Relaxed structures from a DFT study of the gas-phase silylation MoO2I2 + Si2Cl6 → MoO2(SiCl3)I + SiCl3I

They can include metastable forms and fragments. Learned potentials proposed many of the starting structures.

A free molecule (3 Cl, 1 I, 1 Mo, 2 O and 1 Si atoms, singlet), relaxed in ωB97X-D3(BJ):
8
pbc="F F F"
Mo 0.935 0.791 -0.547
Cl -0.901 -0.208 2.626
Si -0.793 -0.625 0.646
Cl -0.3 -2.582 0.392
Cl -2.602 -0.284 -0.218
I 0.915 0.153 -3.028
O 0.428 2.33 -0.172
O 2.318 0.425 0.301
